First-principles data

crystal; symmetry; case; functional; CBM depth below vacuum [eV]
Li1 O4 Si1 Y1(001) surface; #14; half a layer of O termination above O, from the bulk band edges; HSE; 1.7
CoTiWO6; P-31c; (0001) surface, ending in half a plane of Co over 3 O, from the bulk band edges; r²SCAN+U; 4.1
Cu1 Ga1 Ge1 Te4(001) surface; #82; 2 Te termination above CuGe, from the bulk band edges; HSE; 4.5
Bi4 F2 O1 Sr8(103) surface; #139; Sr termination above F, from the bulk band edges; HSE; 1.1